Computed values

## Nb2O5 (niobium pentoxide) (Cmmm, orthorhombic)
r2SCAN meta-GGA results
magnetic moment: 0.0 μB per atom

## InGaN2 (I-42d)
r2SCAN meta-GGA results
shear modulus: 79 GPa
Young's modulus: 204 GPa

## In5Te6 (C2/m, monoclinic)
r²SCAN+rVV10 results
plasma frequency along a: 4.24 eV
plasma frequency along b: 3.88 eV
plasma frequency along c: 3.84 eV
highest plasma frequency of any direction: 4.30 eV

## MoSc2O6 (P42/mnm, tetragonal)
Boltzmann equation in the hybrid HSE06 results
share of the lattice thermal conductivity that is tunnelling between modes at 300 K by the Boltzmann equation in HSE06: 18.05 %
ratio of the best direction's lattice thermal conductivity to the worst's at 300 K by the Boltzmann equation in HSE06: 1.08
lattice thermal conductivity in its worst direction at 300 K by the Boltzmann equation in HSE06: 4.83 W/(m K)
mean width of the phonons, as a share of their frequency, at 300 K by the Boltzmann equation in HSE06: 5.60 %
mean lattice thermal conductivity in HSE06 at 300 K: 5 W/(m K)

## α-germanium monosulfide
r²SCAN+D4 results
density: 4.09 g/cm³
energy above competing phases: 16 meV/atom
observed: density = 4.24 g/cm³ (single crystal, 298 K)

## Hf5BN4 (I4/m)
anisotropic Eliashberg theory in r²SCAN results
superconducting temperature by anisotropic Eliashberg theory in r2SCAN: 2.3 K

## HgK2Se2 (I4/mmm, tetragonal), temperature: 300, mass of: K, mass: 133.0
Boltzmann equation in the hybrid HSE06, with K's mass set to 133 results
share of the lattice thermal conductivity that is tunnelling between modes at 300 K by the Boltzmann equation in HSE06, with one element's mass changed: 7.39 %
share of the heat-carrying phonons' scattering that is by four-phonon collisions at 300 K by the Boltzmann equation in HSE06, with one element's mass changed: 25.1 %
free path beyond which half of the heat is carried at 300 K by the Boltzmann equation in HSE06, with one element's mass changed: 11.0 nm
lattice thermal conductivity along a at 300 K by the Boltzmann equation in HSE06, with one element's mass changed: 0.91 W/(m K)
lattice thermal conductivity along b at 300 K by the Boltzmann equation in HSE06, with one element's mass changed: 0.91 W/(m K)
lattice thermal conductivity along c at 300 K by the Boltzmann equation in HSE06, with one element's mass changed: 0.79 W/(m K)

## (111)-oriented B2 IrSc surface
r2SCAN meta-GGA results
surface energy: 2.3 J/m²

## Aurivillius-phase barium bismuth niobate
DD-r²SCANH with spin-orbit coupling results
calculated band gap: 3.1 eV
observed: band gap = 3.3 eV (tetragonal)

## HfSr7N6 (Pbcn, orthorhombic)
an optimally tuned hybrid (PBE-based, with a spin-orbit correction) results
calculated excess of the least direct gap over the band gap, by the optimally tuned hybrid: 0.00 eV

## GaSm3O6 (Cmc21, orthorhombic)
HSE06 hybrid DFT results
remark: 4f levels left out
calculated band gap: 5.3 eV

## LaPdBi (F-43m)
HSE06 hybrid DFT results
calculated least direct gap: 0.85 eV